| Crystal | System | Theory | Remark | Result |
|---|---|---|---|---|
| amorphous Zr2Al2O7 | H on O's site, mean over sites | HSE | this method failed its lab check; a learned potential made the glass; the carrier often lies away from the defect | (+/0) charge transition level above the VBM 4.47 eV; (+/0) charge transition level below the CBM 0.80 eV; (0/-) charge transition level above the VBM 4.57 eV; (0/-) charge transition level below the CBM 0.71 eV; (+/-) charge transition level above the VBM 4.52 eV; (+/-) charge transition level below the CBM 0.75 eV |
| O-In-Ga-Zn glass (14.3 at.% In, 14.3 at.% Ga and 14.3 at.% Zn, balance O) | gallium-site tantalum, avg. over sites | HSE | this method failed its lab check; a learned potential made the glass; often metastable | (2+/0) charge transition level above the VBM 3.19 eV; (2+/0) charge transition level below the CBM -0.44 eV |
| O-Sn glass (33.3 at.% Sn, balance O) | tin-site molybdenum, avg. over sites | r²SCAN | the same calculation in HSE06 failed its lab check; a learned potential made the glass; only 1 of 6 sites gave a value | (0/-) charge transition level above the VBM 2.15 eV; (+/-) charge transition level above the VBM 2.08 eV |
| O-Al-Si glass (25 at.% Al and 12.5 at.% Si, balance O) | silver interstitial defect, avg. over sites | HSE | this method failed its lab check; a learned potential made the glass; HSE06 spreads holes too much in silica; the carrier often lies away from the defect | (2+/+) charge transition level above the VBM 0.20 eV; (2+/+) charge transition level below the CBM 5.54 eV |